{"formula": "LaSc2Al", "sg": "P4/mmm, tetragonal", "xc": "r2SCAN meta-GGA", "occupation n_5d per La atom": 2.7, "occupied La 5d band center relative to the Fermi level [eV]": -1.07, "occupation n_4f per La atom": 0.1, "occupied La 4f band center relative to the Fermi level [eV]": -0.61, "occupation n_3d per Sc atom": 1.8, "occupied Sc 3d band center relative to the Fermi level [eV]": -1.22}